| compound | symmetry | case | method | remark | result | measured |
|---|---|---|---|---|---|---|
| B1 ZnO | - | hydrogen replacing oxygen (HO), 1 of 16 replaced | HSE06 | - | calculated maximum bandgap in the neighbourhood of the Fermi energy 3.063 eV; calculated E_gap (HOMO-LUMO) 0.000 eV | undoped ZnO (P63mc): band gap 3.3 eV (298 K) |
| hexagonal calcium copper germanide Ca₂Cu₃Ge (101̄0) surface | P6₃/mmc, No. 194 | film 4.6 angstroms in thickness | r2SCAN | - | surface energy per unit area 0.8 J m-2 | - |
| FePt5 | P4/mmm | (101) surface, 8.0 Å film | TM | doubtful: it includes the strain energy of another functional's geometry | surface energy per unit area 2.4 J m-2 | - |
| tetragonal cesium manganese arsenide CsMnAs | P4/nmm, No. 129 | aluminum replacing manganese (AlMn), 1 of 8 replaced | r2SCAN | - | largest local spin magnetic moment μ_spin 4.194 μ_B | - |
| monoclinic Tl₅Cl₃Br₂ (010) surface | C2/m, No. 12 | film 8.8 angstroms in thickness | PBEsol | - | VBM depth below vacuum 5.4 eV | - |
| potassium copper chloride KCuCl₂ | - | (11-20) film, slab thickness of about 10 Å, surface indexed in the ordered cell | PBEsol | - | unit-cell edge length a 7.500 Å; cell length b 8.379 Å; average nearest-neighbor distance ⟨dNN⟩ 2.318 Å; thickness excluding van der Waals radii 7.354 Å | - |
| monoclinic cadmium magnesium zinc oxide CdMg₄ZnO₆ | Cm, No. 8 | neutral missing oxygen atom (VO) (next to 1 Cd and 3 Mg), 36 atoms per supercell, pure elements as reference | LDA | doubtful: it includes the strain energy of another functional's geometry | E_f 5.0 eV | - |
| InSiO3 | P-31m | - | mBEEF | doubtful: it includes the strain energy of another functional's geometry | E_form -2.4 eV/atom | - |
| CuPtBiS3 | P212121 | (001) surface, 12.5 Å film | PBEsol | - | VBM depth below vacuum 5.1 eV | - |
| BaZn2Sb2 | P4/nmm | (100) surface, 7.6 Å film | r2SCAN | - | E_vac − EF 3.7 eV | - |
| L12 Fe₃Ge | - | rhenium replacing germanium (ReGe), 1 of 8 replaced | BEEF-vdW | doubtful: it includes the strain energy of another functional's geometry | ΔE_sub 1.3 eV | - |
| orthorhombic intermetallic Au₄InSn₂ (010) surface | Pbam, No. 55 | film 10.4 angstroms in thickness | PBEsol | - | mean density of states in a window of roughly ±0.2 eV centred on EF 0.362 states/eV per atom | - |